DFT results

Mg4Ti5SiO16 (#8) by r2SCANh → magnetic moment 0.00 μ_B/atom
Ti7ReCo16Ge8 (titanium rhenium cobalt germanide) (#225) by r2SCAN → magnetic moment 0.59 μ_B/atom
PrIrSb (Pnma) by r2SCAN (remark: 4f moments left out) → magnetic moment 0.00 μ_B/atom
Ni2NbBO6 (#62) by HSE06 → magnetic moment 0.00 μ_B/atom
Sr3Ga2As4 (C2/c) by LDA → magnetic moment 0.00 μ_B/atom
Zr-Ru-Al compound Zr6Ru7Al16 (#225) by r2SCAN → magnetic moment 0.00 μ_B/atom
GdC2 (I4/mmm) by r2SCAN → magnetic moment 0.00 μ_B/atom
Zr2CSe MAX phase by r2SCAN+rVV10 → magnetic moment 0.00 μ_B/atom